Computed values

PBEsol gives Co at the (11-24)[1-100] symmetric tilt grain boundary in hcp Ru (one solute atom per 0.65 nm²) (remark: the same calculation in r2SCAN missed its lab check) a min E<sub>seg</sub> vs. substitutional solute in bulk Ru (E<sub>seg</sub> < 0: segregation favored) of -0.36 eV.